DFT (r2SCAN) run on Ni₂SeS [P3m1], substitutional Te on the S site, 1 in every 9 substituted finished: density of states within about 0.4 eV of the Fermi level = 0.661 states/eV per atom
HSE06@PBE run on GeSi₂N₄ [Cc], neutral Si-on-Ge antisite, 28-atom simulation cell finished: calculated widest gap near the Fermi level = 4.984 eV, calculated gap between filled and empty levels = 4.984 eV
PBEsol+D3(BJ) run on SnP2O6 [R3], Si substituting for P (site 1 of 2), 25% Si finished: net spin moment of the cell = 0.998 μB, largest spin moment on one atom = 0.082 μB
DFT (PBE) run on zirconium nitride(101̄0) surface [P6₃/mmc], d_slab = 13.8 Å finished: mean distance to the nearest neighbour = 2.264 Å, distance between the film's outermost nuclei = 12.46 Å, shortest distance between two atoms = 2.208 Å
DFT (r2SCAN) run on Si₂CGe(100) surface [P4̄m2], d_slab = 8.7 Å finished: calculated band gap = 0.00 eV
PBE+rVV10L run on SrPd2As2 [I4/mmm], (100) surface, 6.7 Å film (remark: doubtful: it includes the strain energy of another functional's geometry) finished: surface energy = 0.96 J/m²
DFT (PBE) run on GaAl₃As₄ [P4̄3m] (remark: doubtful) finished: mean electronic relative permittivity = 10.65, long-wavelength refractive index (mean over directions) = 3.263; vs experimental value: Al0.75Ga0.25As (alloy, F-43m): refractive index = 3.08 (film, at 1310 nm, m-line grating coupling)
revTPSS run on Al₄CuRh [I422] finished: density of states within about 0.4 eV of the Fermi level = 0.417 states/eV per atom
DFT (PBE) run on Pb₃Se₂Te(010) surface [C2/m], d_slab = 20.2 Å finished: ionization energy = 4.66 eV
PBE+D3(BJ) run on MoSe3 [P4/ncc] finished: volume = 27.1 Å³ per atom
DFT (PBEsol) run on c-silicon finished: lattice constant a = 5.434 Å, density = 2.325 g/cm³, mean distance to the nearest neighbour = 2.353 Å, shortest distance between two atoms other than H = 2.353 Å; vs experimental value: a = 5.43 Å (298 K), density = 2329 kg/m³ (293 K)
DFT (PBE) run on molybdenum phosphide [P3m1] finished: density of states within about 0.4 eV of the Fermi level = 0.404 states/eV per atom
SevenNet-0 (machine-learned potential) run on hafnium nitride(101̄0) surface [P6₃/mmc], d_slab = 8.1 Å finished: surface energy = 1.95 J/m²
DFT (PBE) run on cubic trivanadium silicide finished: lattice constant a = 4.700 Å; vs experimental value: a = 4.712 Å
rSCAN run on SnZrSe₄ [Imma], neutral Zr-on-Sn antisite, supercell size: 24 atoms, reference: pure elements (remark: doubtful: it includes the strain energy of another functional's geometry) finished: formation energy = -3.65 eV
hybrid DFT (HSE06) run on zinc-blende CdS [F-43m], (110) surface, 6.2 Å film finished: calculated smallest direct gap = 2.807 eV; vs experimental value: bulk CdS (sphalerite, F-43m): band gap = 2.42 eV (298 K)
hybrid DFT (HSE06) run on Pt₂PdSeS₅, 2D sheet (remark: doubtful) finished: electron affinity = 4.74 eV
SevenNet-0 (machine-learned potential) run on ZnCuO₂ [P3m1], substitutional P on the O site (next to 3 Cu and 1 Zn), 1 in every 18 substituted finished: substitution energy = 1.64 eV
r2SCAN+rVV10 run on W₂Se₃Te [Cm], neutral Te-on-W antisite (site 2 of 3), supercell size: 24 atoms, reference: pure elements (remark: doubtful: it includes the strain energy of another functional's geometry) finished: formation energy = 4.08 eV
PBE+D3(BJ) run on CuTe₂Cl [P2₁/c], 2D sheet, 1-layer finished: cleavage energy = 0.43 J/m²
DFT-LDA run on boron nitride [P6̄m2], 2D sheet, 1-layer finished: cleavage energy = 0.16 J/m²
DFT (PBE) run on Ga2Al3As5, (100) film, about 8 Å thick ({110} on the underlying cubic axes) finished: lattice constant a = 5.731 Å, lattice constant b = 20.30 Å, mean distance to the nearest neighbour = 2.462 Å, height between the outermost atoms = 6.625 Å
r2SCAN+rVV10 run on GeCr₂SiTe₆ [R3], neutral Te self-interstitial, 30-atom simulation cell finished: net spin moment of the cell = 18 μB, largest spin moment on one atom = 3.211 μB
DFT-LDA run on Mo₃TiS₈ [P6̄m2], substitutional Nb on the Mo site (site 2 of 2), x_Nb = 16.7% finished: density of states within about 0.4 eV of the Fermi level = 0.227 states/eV per atom